{"compound": "substitutional Ti on the Sc sublattice at the L12 Al3Sc Σ11[1-10](113) STGB", "system": "area per solute atom of 1.11 nm²", "method": "DFT-PBEsol", "remark": "not checked against measurements", "segregation energy from a substitutional site in bulk Al3Sc (negative if bound) (most stable site) [eV]": -0.18}